First-principles data

compound & space group & case & theory & remark & result \\
\hline
Sb2Se3 & - & 2D slab, two stacked monolayers, same orientation, selenium above deeper-lying selenium & optB88-vdW & - & calculated E_gap 0.3 eV \\
orthorhombic YTaGe2 & Pmc21 & - & PBEsol & - & cell volume per atom 19 Å3/atom \\
Sb2Se2Te & - & 2D slab, parallel-stacked bilayer, Se on top of Te & PBE+D3(BJ) & doubtful & E_vac − E_VBM 4.5 eV \\
zinc-blende AlP & - & - & PBEsol & - & arithmetic mean of the Voigt and Reuss shear moduli 45.51 GPa; isotropic Young's modulus in the Voigt–Reuss–Hill (VRH) scheme 116.2 GPa; c11 127.8 GPa; c12 66.33 GPa; c44 59.19 GPa; ν (Hill average) 0.277 \\